Crystal; Case; Functional; Remark; Desorption energy of the etch product [eV]
LaCl3(10-10) slab; reaction La(CF3COO)* + 2 Cl* → La vacancy + LaCl2(CF3COO)(g) at a top La atom (originally bonded to 8 Cl), 1.96 nm² cell; ωB97M-V//r2SCAN+rVV10; not checked against measurements; 5.53
CuCl(110) slab; reaction Cu(OH)* → Cu vacancy + Cu(OH)(g) at a top Cu atom (originally bonded to 3 Cl), 1.60 nm² cell; RPBE//r2SCAN+rVV10; "not checked against measurements; the whole slab distorted, so it may not be the real surface"; 1.97
HfF4(100) slab; reaction Hf(N2H4)2* + 4 F* → Hf vacancy + HfF4(N2H4)2(g) at a top Hf atom (originally bonded to 6 F), 1.52 nm² cell; ωB97M-V//r2SCAN+rVV10; not checked against measurements; 4.83
MnCl2(10-14) slab; reaction MnI2* → Mn vacancy + MnI2(g) at a top Mn atom (originally bonded to 5 Cl), 1.58 nm² cell; ωB97M-V//r2SCAN+rVV10; not checked against measurements; 3.03
sixfold-coordinated site on GaF3(01-12); reaction Ga(Me2amd)2* + F* → Ga vacancy + GaF(Me2amd)2(g) (Me2amd = N,N'-dimethylacetamidinate) at a top Ga atom (originally bonded to 6 F), 2.01 nm² cell; RPBE//r2SCAN+rVV10; "not checked against measurements; a state may be metastable"; 0.49
fluorinated α-Al2O3(0001), with 15.3 F per nm²; reaction Al(dmae)3* → Al vacancy + Al(dmae)3(g) (dmae = 2-dimethylaminoethoxide) at a top Al atom (originally bonded to 3 O and 3 F), 1.37 nm² cell; HSE06-D3(BJ)//r2SCAN+rVV10; "not checked against measurements; a state may be metastable; crowded by its periodic images"; 3.48
fluorine-terminated bixbyite-type Y2O3(111) with a F surface density of 3.1 nm⁻²; reaction YH* + 2 F* → Y vacancy + YHF2(g) at a top Y atom (originally bonded to 3 O and 3 F), 1.94 nm² cell; RPBE//r2SCAN+rVV10; not checked against measurements; 6.19
SnF4(001) slab; reaction SnI3* + F* → Sn vacancy + SnFI3(g) at a top Sn atom (originally bonded to 6 F), 1.65 nm² cell; RPBE//r2SCAN+rVV10; "not checked against measurements; a state may be metastable"; -0.06
six-coordinate site of α-AlF3(01-12); reaction AlI3* → Al vacancy + AlI3(g) at a top Al atom (originally bonded to 6 F), 1.92 nm² cell; RPBE//r2SCAN+rVV10; "not checked against measurements; a state may be metastable"; 0.48
bare MgO(100); reaction MgCl2(PEt3)* + 2 H* (on O) → Mg vacancy holding 2 H + MgCl2(PEt3)(g) at a top Mg atom (originally bonded to 5 O), 1.41 nm² cell; HSE06-D3(BJ)//r2SCAN+rVV10; "not checked against measurements; a state may be metastable"; 3.76
CrF3(01-12) at its fivefold site; reaction Cr(NMe2)2* + F* → Cr vacancy + CrF(NMe2)2(g) at a top Cr atom (originally bonded to 5 F), 1.27 nm² cell; RPBE//r2SCAN+rVV10; "not checked against measurements; a state may be metastable; another spin state is close in energy; includes a rearrangement of the surface"; 2.48
bare Cr2O3(01-12); reaction Cr(CH3COO)3* + 3 H* (on O) → Cr vacancy holding 3 H + Cr(CH3COO)3(g) at a top Cr atom (originally bonded to 5 O), 1.32 nm² cell; ωB97M-V//r2SCAN+rVV10; "not checked against measurements; a state may be metastable; the last uptake includes an O atom's return to its site"; 6.45
δ-ZnCl2(100) surface; reaction Zn(Me2amd)2* → Zn vacancy + Zn(Me2amd)2(g) (Me2amd = N,N'-dimethylacetamidinate) at a top Zn atom (originally bonded to 4 Cl), 1.82 nm² cell; r2SCAN+rVV10; "not checked against measurements; a state may be metastable"; 2.71
fluorinated (-111) surface of monoclinic ZrO2 with 18.0 F atoms per nm²; "reaction Zr(acnac)3* + F* → Zr vacancy + ZrF(acnac)3(g) (acnac = 4-iminopent-2-en-2-olate) at a top Zr atom (originally bonded to 6 F; already out on the surface, 6.4 Å from its lattice site), in a rebuilt form of the surface, 1.33 nm² cell"; rev-vdW-DF2//r2SCAN+rVV10; "not checked against measurements; crowded by its periodic images; includes a rearrangement of the surface; the last uptake includes an O atom's return to its site; the surface has many rebuilt forms, and lower ones may exist; the surface is metastable, as it has a lower form"; 3.19
rutile SnO2(110) fluorinated to a coverage of 9.3 F atoms/nm²; reaction Sn(Me2amd)2* + 2 F* → Sn vacancy + SnF2(Me2amd)2(g) (Me2amd = N,N'-dimethylacetamidinate) at a top Sn atom (originally bonded to 5 O and 1 F), 1.29 nm² cell; RPBE//r2SCAN+rVV10; "not checked against measurements; a state may be metastable; sensitive to the slab's thickness"; -0.66
bare CaO(100); reaction CaCl2(py)2* + 2 H* (on O) → Ca vacancy holding 2 H + CaCl2(py)2(g) (py = pyridine) at a top Ca atom (originally bonded to 5 O), 1.37 nm² cell; ωB97M-V//r2SCAN+rVV10; "not checked against measurements; a state may be metastable; crowded by its periodic images"; 3.24